Simulation summary

| compound | symmetry | system | method | remark | result |
|---|---|---|---|---|---|
| α-cristobalite SiO2(101) with 4.9 NH2 per nm² | - | etch step (*O)2SiF2 + HF(g) + HF(g) → (*O)SiF3 + *OH + HF(g) (HF breaking the Si-O back bond, with a second HF as the proton's relay; once the site has reacted with 1 HF), 1.63 nm² cell | rev-vdW-DF2//r2SCAN+rVV10 | not checked against measurements; the surface is metastable, as it has a lower form | total binding energy of the two coadsorbed reactants relative to the free molecules and surface (negative if bound) -1.28 eV; energy of reaction for infinitely separated reactants and products -0.20 eV; ΔE_rxn (separated reactants → separated products, best site found) -0.44 eV; reaction energy from separated reactants to adsorbed products -0.67 eV |
| aqueous-phase Si–N bond scission in the SiCN cluster model Si(CH3)3-NHSiH3 by HO2⁻ without O–O cleavage in the anion | - | 3 further explicit waters, etchant at 1 mol/L, direct path with no adduct | ωB97M-V/SMD//B3LYP-D4 | this method missed its lab check; ωB97M-V's Si-N barriers are far below those from measured etch rates | contribution of the gas-phase electronic energy to Δ‡G at T = 25 °C -17.0 kJ mol⁻¹; solvation part of ΔG_act (continuum model, T = 25 °C) 41.7 kJ mol⁻¹; zero-point energy contribution to the Gibbs free energy of activation at 25 °C 1.1 kJ mol⁻¹; thermal enthalpy contribution to the Gibbs free energy of activation at 25 °C -1.4 kJ mol⁻¹; -TΔS term in the Gibbs free energy barrier at 25 °C 57.2 kJ mol⁻¹ |
| bare monoclinic ZrO2(-111) | - | surface Zr atom (bonded to 6 O, and to N of the adsorbate; 1.3 Å below the adsorbate-free surface's top heavy atom) beside intact adsorbed SiH2(NEt2)2, coverage 0.75 per nm² | r2SCAN+rVV10 | - | d_min(Zr–O) 2.03 angstrom; d_max(Zr–O) 2.32 angstrom; length of the Zr-N bond to the adsorbed species 2.50 angstrom |
| amorphous InGaZnO_x (In/Ga/Zn molar ratio 1/1/2) | - | O atom (bonded to 3 Zn; 3.23 Å from the defect) at interstitial H (charge +1; as a hydroxyl; nearest metals Zn at 2.3 Å, Zn at 2.4 Å, Ga at 2.8 Å, Zn at 3.1 Å and Ga at 3.2 Å) | HSE06 on r2SCAN geometries | such values missed their lab check; a learned potential made the glass | ¹⁷O QCC (C_Q) 5.53 MHz |
| rhombohedral FOY | - | point defect Nb_{Y} | r²SCAN | - | d_min(Nb–O), q = +2 1.89 angstrom; distance of the Nb atom from the lattice site, charge +2 0.19 angstrom |
| 4H-CSi | - | Ti_{Si}–F_{C} center, 4H polytype, charge 0, C1 but nearly Cs symmetry, atom: the defect's F, with 1 Si and 1 Ti as neighbours | r²SCAN | - | Si–F–Ti bond angle 145 ° |
| CuI | F-43m | in tension along [100], other stresses relaxed | r²SCAN | past the first instability in r2SCAN | volumetric strain at a tensile strain of 30% 9.2 %; volumetric strain at a tensile strain of 32.5% 10.4 %; volumetric strain at a tensile strain of 35% 11.8 %; volumetric strain at a tensile strain of 37.5% 13.2 %; volumetric strain at a tensile strain of 40% 14.6 %; volumetric strain at a tensile strain of 42.5% 16.2 % |
| the reaction N2H4* → 2 NH2* on Ru(0001) precovered with 5.9 O per nm² | - | 1.02 nm² cell | harmonic transition-state theory on RPBE//rev-vdW-DF2 | any barrier to entering the layer is left out | log10 of the reactive sticking coefficient at 300 °C, neglecting site blocking by the layer -0.4 |
| CH3CH2OH(a) → CH3CH2O(a) + H(a) on the Rh(111) surface with a preadsorbed fluorine density of 9.9 atoms/nm² | - | 1.01 nm² cell | rev-vdW-DF2 | not checked against measurements | reaction energy E_rxn, non-interacting separate adsorbates 0.80 eV |
| amorphous InGaZnO_x (In/Ga/Zn molar ratio 5/1/3) | - | In atom (bonded to 6 O; 3.98 Å from the defect) at interstitial H (charge -1; as H on metal; nearest metals Zn at 1.7 Å, In at 1.9 Å, In at 2.7 Å, In at 3.3 Å and Ga at 3.3 Å) | r²SCAN | such values missed their lab check, which had only other elements; a learned potential made the glass; usually not the lowest form at this charge | ¹¹⁵In C_Q 92 MHz; EFG tensor asymmetry 0.76 |
| gas-phase oxidative addition of CH4 to Co(CH2CHCH2)(CO)2 to form CoH(CH2CHCH2)(CH3)(CO)2 | - | - | transition-state theory with Eckart tunneling on r2SCAN-D4//ωB97X-D3(BJ) | the same calculation in ωB97M-V missed its lab check on rates; may be far slower at low pressure | log10(k∞/cm³ molecule⁻¹ s⁻¹) at 100 °C -28.8; log10(k∞/cm³ molecule⁻¹ s⁻¹) at 200 °C -25.5; log10(k∞/cm³ molecule⁻¹ s⁻¹) at 300 °C -23.3; log10(k∞/cm³ molecule⁻¹ s⁻¹) at 400 °C -21.7 |
| oxygen vacancy near the a-SiO2/β-Ga2O3(-201) interface | - | 2.9 Å into the β-Ga2O3 from interface 1, total charge 0, reaction: the O vacancy + H2 → 2 H on its cations | HISS | one path at one site in one model; not checked against measurements | energy change from the isolated neutral site and gaseous H2 to the initial state 0.33 eV; apparent reaction barrier measured from the isolated neutral site and gaseous H2 0.82 eV; final-state energy relative to the isolated neutral site and gas-phase H2 -0.92 eV |
| cyclo[CH2CH2CH2CHCHCH]* → chd* + H* on Pt(111) | - | chd: 1,3-cyclohexadiene | harmonic transition-state theory on optB88-vdW//rev-vdW-DF2 | the same calculation in rev-vdW-DF2 missed its lab check on barriers | log₁₀ of the forward rate constant kf (s⁻¹) at 200 °C 4.5; log₁₀ of the forward rate constant kf (s⁻¹) at 300 °C 6.1; log₁₀ of the forward rate constant kf (s⁻¹) at 400 °C 7.2; log10 of the reverse rate coefficient in s⁻¹ per surface site at 300 °C, for unit coverages of the reacting species 4.6 |
| interstitial Si near the interface of HfO2/SiO2 on Si(001) | - | 2.5 Å into the amorphous HfO2 from interface 2, the first interface of SiO2 with HfO2, bonded to 1 Hf + 3 O at charge +2, bonded to 1 Hf + 3 O at charge 0 | TASK | one site in one model; shallow levels aren't counted; includes a wider rearrangement of the stack | ground-state charge state in the p-type limit (EF at the Si VBM) 2 e; stable charge state at the Si CBM 0.00 e |
| HfO2 | Pca2_1 | Y_{Hf}–Sr_{Hf} center, in its lowest form at each charge | HSE | not checked against measurements | relaxation volume for q = -1, EF at the VBM 20.4 Å^3; V_rel (q = -1, EF = CBM) 19.0 Å^3; dE_f/dε_∥ ((001) biaxial strain, tension positive, charge state -1, EF = E_VBM) -326 meV/%; ∂E_form/∂ε for [100] uniaxial loading with free lateral relaxation, tensile strain positive, charge -1, Fermi energy at the VBM -108 meV/% |
| clean rutile SnO2(110) slab | - | ordered monolayer of the carboxylic acid C12H24O2 (R-COOH → RCOO* + H*, R = undecyl, H* on a surface anion), 2.33 molecules per nm², 1 per cell | optB88-vdW on rev-vdW-DF2 geometries | this kind of calculation missed its lab check; sensitive to the slab's thickness; such changes were mostly too negative | coating-induced work function change Δφ from the vacuum level shift under flat-band conditions -1.97 eV |